Simulation summary

Ca₃BN₃ (P4/mmm, no. 123) / hybrid DFT (HSE06) / calculated lowest direct bandgap 1.34 eV
TaRhTe2 (P3m1) / DFT (r2SCAN) / magnetization M 0.00 Bohr magnetons per atom
ScRh₄In₄ (R-3m, no. 166), (0001) surface / RPBE / H adsorption energy (RPBE) -0.19 eV / RPBE Ead(CH₃) 0.94 eV / RPBE-calculated ΔE_ads(H) − ΔE_ads(CH₃) -1.13 eV
TiN on nitride planes Al·Al·Al·Al·Al·Al·Al·Al·Al·Ga on GaN at −2.2% strain, In in channel plane 4 / our DFT code (LDA) (remark: planes in order from the GaN) / sheet carrier density ns 19.3 10¹²/cm² / buckling of the flattest nitride plane 0.58 Å / depth of the 2DEG in the channel 7.77 Å / energy difference between subbands 1.18 eV
CsRh₄Pb₄ (I4/m, no. 87), (1 0 0) surface / DFT (PBE) / work function φ 3.00 eV
HfMo2Ga4 (I4/mmm), interstitial H / DFT (r2SCAN) / binding energy (BE) of one additional H atom -0.77 eV / excess volume of the cell with one added H atom over the pristine cell 3.3 Å³ / H-induced change in net cell magnetic moment (one atom added) 0.00 μ_B
SnSe, doped with 10^20.15 cm⁻³ Na, grown at 700 °C with anion share 1 / VASP (PBEsol with hybrid band edges) / log₁₀ of the hole density in cm⁻³ 20.17 / log10 of the number of compensating elementary charges per cm³ 16.78 / supersaturation expressed as a chemical potential difference -0.140 eV
CaAuBi (F-43m, no. 216) / DFT (r2SCAN) / ΔEf -0.81 eV per atom
LuZrF₇ (P2₁2₁2, no. 18) / DFT (r2SCAN) / magnetization M 0.00 Bohr magnetons per atom
Si: silicon with 1 Al, 1 Si and 1 H added, in charge state +2, structure 5b5998 / our DFT code (PBEsol) / net change in energy since the start -0.68 eV
SnS:Na (N_Na = 10^18.25 cm⁻³, T_growth = 300 °C, anion share = 1) / HSE (33% exact exchange) defect energies in mass action (remark: in holes, at the solubility limit) / log₁₀ of the upper limit on doping in cm⁻³ 19.01
Ca2PI (R-3m) / r2SCAN+rVV10, with faces that a learned potential relaxed and DFT didn't / E_f (5 nm NP, from slabs relaxed by MLIP, not DFT) -1.515 eV per atom